Within DFT (r2SCAN), La₂Ni₄RhGe₃ (space group P4̄m2) is found to have a ħω_p of 3.68 eV, an rms band velocity at the Fermi level of 3.28 ×10⁵ m/s, a product of resistivity and mean free path of 12.5 ×10⁻¹⁶ Ω m², a minimum plasma energy ħω_p of 2.12 eV, a largest principal value of ωp of 4.25 eV and a ρλ product along the best axis of 9.53 ×10⁻¹⁶ Ω m².